First-principles data

With r2SCAN+rVV10, we obtain for a shorted capacitor of polar (Pca21) Hf0.5Zr0.5O2 (111) between Rh(111) electrodes (10 cation planes thick, ordered alloy, fcc Rh strained to fit the film, abrupt single-domain model, polarization counted from cubic fluorite) (remark: not checked against measurements) a normal component of the zero-field polarization for the geometry of the film's central layers, measured from centrosymmetric cubic fluorite of 32.9 μC cm⁻², a D at the film center of 33.1 μC cm⁻², a strain normal to the interface at the film's mid-thickness, taking bulk with the same in-plane lattice as zero of 0.0 % and a bulk-averaged out-of-plane polar cation–anion offset Δz_bulk of 0.17 angstrom.